Task: estimate the GGA-PBEsol result for Ti2WHfO8 (No. 65) (remark: doubtful).
Answer: mean atomic volume 11.1 Å³/atom

Task: estimate the r2SCAN+D3(BJ) result for GaAuSSe (No. 8) (biaxially strained by -0.5% in the (001) plane).
Answer: E_strain 0.444 meV/atom and average of the two in-plane principal stresses (tension taken as positive) -0.604 GPa

Q: What does GGA-PBEsol give for AlWTi (No. 187) (at p = 7.5 GPa)?
A: The density of states at the Fermi energy is 0.438 states/eV per atom and the average band velocity magnitude at EF is 5.222 10⁵ m/s.

Q: What does rev-vdW-DF2 give for TaHfGe2 (No. 123)?
A: The lowest optical phonon frequency at Γ (imaginary shown as negative) is 35.93 cm-1.

Task: estimate the PET-OMat-S (machine-learned potential) result for TiHfSrBaO6 (No. 216) (biaxially strained by +1.2% in the (110) plane).
Answer: E_strain 3.656 meV/atom and average of the two in-plane principal stresses (tension taken as positive) 3.330 GPa

Q: What does GGA-PBE give for GaScCu2O4 (No. 164)?
A: The elastic stiffness constant C33 is 395.4 GPa, the elastic stiffness constant C44 is 24.08 GPa, the νH is 0.342, the longitudinal wave velocity of the polycrystalline aggregate is 6.274 km s⁻¹, the vt (polycrystal) is 3.072 km s⁻¹ and the θD from the mean sound velocity is 445.1 K.

Task: estimate the GGA-PBEsol result for Zr3Si3N8 (No. 174) (remark: doubtful: it includes the strain energy of another functional's geometry).
Answer: E_f -1.20 eV per atom

Q: What does GGA-PBE give for In4GaP4As (Imm2)?
A: The length of lattice vector a is 4.177 Å, the unit cell dimension b is 4.177 Å, the cell length c is 29.63 Å, the mass density is 4.675 g/cm^3 and the avg. NN distance rNN is 2.543 Å.

Task: estimate the DFT-LDA result for SnPbSeTe (No. 160) (at p = 3 GPa) (remark: doubtful: the gap is so narrow that the bands may be crossed or inverted).
Answer: theoretical energy band gap 0.10 eV

Q: What does GGA-PBE give for Ba2TlReO6 (Fm-3m)?
A: The mass density is 7.147 g/cm^3, the avg. NN distance rNN is 2.212 Å, the length of lattice vector a is 8.911 Å and the mean bond length between the Tl site and its 6 nearest neighbours is 2.567 Å.

Task: estimate the GLLB-SC result for a two-dimensional crystal of CaH4ZnO4 (biaxial strain ε∥ = +1%).
Answer: theoretical Eg (direct) 6.979 eV

Q: What does SevenNet-l3i5 (machine-learned potential) give for NbLiOH3 (No. 2)?
A: The E_f is -0.63 eV per atom.

Task: estimate the PET-MAD-S 1.6 (machine-learned potential) result for CSi3 (No. 160).
Answer: lowest optical phonon frequency at Γ (imaginary shown as negative) 164.3 cm-1

Q: What does BLYP give for VTi2HfO8 (No. 6) ([100] axis strained uniaxially by +1.6%)?
A: The magnetization M is 0.08 μB/atom.

Task: estimate the GGA-PBE result for rock-salt CrN (remark: not the ground state).
Answer: magnetization M 1.28 μB/atom

Task: estimate the CHGNet 0.3.0 (machine-learned potential) result for ZnLi2O2 (No. 164).
Answer: mean atomic volume 9.0 Å³/atom